Calculated properties

wurtzite BeO (space group P63mc), uniaxial [1-100] strain of +2%
functional: CHGNet 0.3.0 (machine-learned potential)
energy difference ΔE with respect to the unstrained lattice: 1.709 meV/atom
tension-positive uniaxial stress: 4.179 GPa

CuCNO (space group P63mc)
functional: DFT-PBEsol
remark: doubtful
hole effective mass (harmonic mean over directions): 2.027 m₀